HSE06 gives cubic Au4PtY in F-43m a formation energy of -0.47 eV/atom.
r²SCAN predicts that cubic As3Ga4N in Pm-3m has a lattice constant a of 5.129 Å, a density of 6.371 g/cm³ and a mean distance to the nearest neighbour of 2.564 Å.
PET-OMat-S (machine-learned potential) predicts that tetragonal Al5NiTi4 in P4/mmm (remark: without LO-TO splitting) has a highest zone-center phonon of 330 cm-1.
PBEsol gives orthorhombic In2MgN4Zr in Pmm2 a volume of 14.0 Å³/atom.